DFT results

| formula | space group | case | method | remark | result |
|---|---|---|---|---|---|
| Fe8Zn | I4/mmm | B_i (q = 0) defect, 27-atom host supercell | DFT-PBEsol | doubtful | total spin moment ms of the cell 49.93 μ_B |
| AgCu4F8 | C2/m | Ag_Cu (q = 0) defect (site 1 of 2), 26-atom host supercell | DFT (LDA) | - | total spin moment ms of the cell 4.516 μ_B; largest single-site spin moment (m_max) 0.574 μ_B |
| ordered MoS1.5Te0.5 | Pmm2 | Va_Mo (q = 0) defect (site 4 of 4), 24-atom host supercell | hybrid DFT (HSE06) | doubtful | total spin moment ms of the cell 2 μ_B |
| zinc metagermanate (ZnGeO3) | Pnma | Bi_Ge defect, substitution level 1/8 | HLE17 | doubtful: the k-mesh, or the interpolation on it, may be too coarse | total spin moment ms of the cell 0.925 μ_B |